DFT results

Au3Ag2Zn2 in C2/m, (001) surface, 12.6 Å film
functional: DFT (PBEsol)
remark: doubtful
density of states N(E) averaged over approximately E_F ± 0.2 eV: 0.315 states/eV per atom

GaNbO4 (gallium niobate) in I-4, molybdenum-for-niobium substitution (Mo(Nb)), on 1 of 4 sublattice sites
functional: DFT (PBEsol)
remark: doubtful: two programs disagree under PBEsol
max. atomic spin moment m_s: 0.687 μ_B